First-principles data

compound & space group & method & result \\
\hline
KAlSe$_2$ & No. 122 & DFT-PBEsol & direction-averaged optical dielectric constant 4.771; isotropically averaged refractive index n(λ → ∞) 2.184; n$_e$ − n$_o$ -0.072 \\
Be3Hg2Se3Te2 & Cm & PET-OMat-S (machine-learned potential) & enthalpy of formation -0.36 eV atom⁻¹ \\